Calculated properties

Formula, Symmetry, Theory, Remark, Lowest plasmon energy (best-conducting or mean polarization) [eV]
Zr4Al2S, C2/m, "r2SCAN+rVV10, for the best-conducting or the mean polarisation", above a zero of ε1 at 1.41 eV that is too damped to count, 16.80